At the DFT-PBE level, Y2Re4SiGeC2 [Amm2] (remark: doubtful: the cell and its end members may not have kept one structure) shows an energy of mixing from YRe2SiC and YRe2GeC in the Cmcm structure of -0.645 meV/atom.